Calculated properties

Formula & Symmetry & Case & Method & Computed smallest direct gap [eV] \\
\hline
AlGaPAs & #160 & +1% (11-20) biaxial strain, out-of-plane dimension fixed & HSE06@PBE & 1.953 \\